crystal, case, theory, remark, E_ads of the molecule (negative = bound) [eV]
a-HfO2 with a surface OH coverage of 6.7 per nm², "diethylzinc adsorbed, slab cell with a surface area of 1.19 nm²", HSE06-D3(BJ)//r2SCAN+rVV10, not checked against measurements; one patch of a glass that a learned potential made, -1.16